* tetragonal (P42/nmc) HfO2 with Al on 3.12% of the cation sites, Y on 3.12% of the cation sites and compensating vacancies on 1.56% of the O sites, stress-free, one quasi-random Hf30AlYO63 cell: DFT-PBEsol (remark: not checked against measurements; the tetragonal cell is distorted, and is tetragonal only on average) shortest lattice parameter of the pseudocubic cell 5.063 Å, intermediate-length cell edge in the pseudocubic setting 5.075 Å, length of the longest pseudocubic cell edge 5.173 Å